BaHfS3 (space group Cmmm), Bi substitutional on Hf (Bi_Hf), 1/6 substitution
functional: DFT (PBEsol)
remark: doubtful: the moment doesn't fit the electron count, so bands are partly filled on this k-mesh
total spin magnetic moment of the cell: 0.854 μB
max. atomic spin moment ms: 0.119 μB